DFT results

crystal & space group & case & theory & remark & top zone-centre optical mode [cm^-1] \\
\hline
NiSc & Pm$\bar{3}$m & +3% biaxial strain in the (001) plane, other dimensions held & GGA-PBEsol & without LO-TO splitting & 178 \\